{"compound": "Nb2Ti2LaLi3O12", "space_group": "No. 201", "system": "(201) face", "method": "r2SCAN", "remark": "perhaps lowered by a distortion", "surface energy [J/m²]": 1.31}
{"compound": "Cs2SnO3", "space_group": "C2/m", "system": "(010) surface", "method": "r2SCAN", "surface energy [J/m²]": 0.20}
{"compound": "Sc4Lu2SiS5", "space_group": "No. 63", "system": "(110) face", "method": "r2SCAN", "work function [eV]": 2.82}
{"compound": "NiHgO3", "space_group": "No. 148", "system": "(0001) face, nonmagnetic calculation", "method": "r2SCAN+U", "ionization potential [eV]": 6.10}
{"compound": "LaScGaN3", "space_group": "Cc", "system": "(110) surface", "method": "r2SCAN", "surface energy [J/m²]": 1.17}
{"compound": "BiSbTe4", "space_group": "No. 156", "method": "HSE06", "calculated band gap [eV]": 0.79}
{"compound": "HfSnO4", "space_group": "C2/c", "method": "r2SCAN", "density [g/cm³]": 8.83, "energy above competing phases [meV/atom]": 75, "cohesive energy [eV/atom]": 6.26}
{"compound": "In4Hg2O2SeS4Cl2", "space_group": "No. 6", "method": "Meep, on r2SCAN+rVV10 with the gap of HSE06", "wire grid's extinction ratio at 193 nm [dB]": 41.6, "wire grid's transmittance at 193 nm [%]": 27}
{"compound": "CrBe2Te3", "space_group": "No. 10", "method": "r2SCAN", "calculated least direct gap [eV]": 1.61}
{"compound": "BeSiS3", "space_group": "C222", "system": "(001) surface", "method": "r2SCAN+rVV10", "remark": "may be polar", "surface energy [J/m²]": 0.92}
{"compound": "Ti5Sc2Ge2N10", "space_group": "No. 164", "method": "r2SCAN+rVV10", "volume [Å³ per atom]": 10.4}
{"compound": "Y2O2Se", "space_group": "No. 164", "method": "r2SCAN+rVV10", "bulk modulus [GPa]": 121}
{"compound": "CuAmO2", "space_group": "R-3m", "method": "r2SCAN+U", "volume [Å³ per atom]": 16.8}
{"compound": "CdI2-type TiCl2", "space_group": "P-3m1", "method": "r2SCAN+rVV10", "remark": "the magnetic order is undecided", "net magnetic moment [μB per atom]": 0.00}
{"compound": "Sc3P2S", "space_group": "No. 194", "system": "element: S", "method": "r2SCAN, with a core hole", "mean S 2p3/2 binding energy with a core hole [eV]": 162.46, "range of the S 2p3/2 binding energies over the sites [eV]": 0.00}
{"compound": "ZnNiSc", "space_group": "No. 63", "method": "r2SCAN", "net magnetic moment [μB per atom]": 0.00}
{"compound": "AlLaSrGeO6", "space_group": "No. 216", "method": "HSE06", "calculated band gap [eV]": 5.22}
{"compound": "Sr2OsC2", "space_group": "Pnma", "method": "PBEsol", "net magnetic moment [μB per atom]": 0.00}
{"compound": "CuNb2O6", "space_group": "P21/c", "method": "HSE06, on the structure from r2SCAN+U, of the electrons alone, at long wavelengths", "refractive index": 2.263, "birefringence": 0.175}
{"compound": "TaHg4Bi2F12", "space_group": "No. 1", "method": "r2SCAN+rVV10", "width of the clear window above the lowest plasmon [eV]": 2.12, "width of the hyperbolic range of photon energy [eV]": 2.73, "chroma C*": 15, "lightness L*": 73, "redness a*": -1, "yellowness b*": 15}
{"compound": "SnCs5P3", "space_group": "No. 14", "method": "r2SCAN", "calculated least direct gap [eV]": 1.23}
{"compound": "InSiAsO6", "space_group": "No. 163", "method": "HSE06", "net magnetic moment [μB per atom]": 0.00}
{"compound": "NbAlO3", "space_group": "No. 29", "method": "r2SCAN", "volume [Å³ per atom]": 10.9}
{"compound": "ScYSi2O4N2", "space_group": "No. 61", "method": "HSE06", "calculated least direct gap [eV]": 4.87, "calculated band gap with spin-orbit coupling [eV]": 4.60}
{"compound": "Y2NBr2", "space_group": "P-3m1", "method": "r2SCAN", "density [g/cm³]": 5.05, "energy above competing phases [meV/atom]": -6, "cohesive energy [eV/atom]": 5.10, "states at Fermi level [per eV per atom]": 0.29}
{"compound": "Ca2PbS3", "space_group": "Cmcm", "system": "carriers: both", "method": "HSE06 with spin-orbit coupling where it matters", "mean electron effective mass [electron masses]": 0.19}
{"compound": "ZnCu2SiTe2S2", "space_group": "No. 5", "method": "r2SCAN with the gap of HSE06, with independent particles", "highest principal refractive index at 1310 nm": 2.96}
{"compound": "TiNi2Te2", "space_group": "No. 51", "method": "r2SCAN", "density [g/cm³]": 6.81, "energy above competing phases [meV/atom]": 54, "cohesive energy [eV/atom]": 4.18, "states at Fermi level [per eV per atom]": 0.53}
{"compound": "AlCa3Sb3", "space_group": "No. 62", "system": "(100) face", "method": "r2SCAN", "ionization potential [eV]": 3.68}
{"compound": "GaIn8Ag3", "space_group": "No. 221", "method": "r2SCAN, from the optical spectrum", "plasma energy of the free electrons [eV]": 6.36}
{"compound": "Zn2AuAlTe4", "space_group": "Pmn21", "method": "r2SCAN+rVV10", "volume [Å³ per atom]": 28.9}
{"compound": "PON", "space_group": "No. 88", "method": "r2SCAN", "net magnetic moment [μB per atom]": 0.00}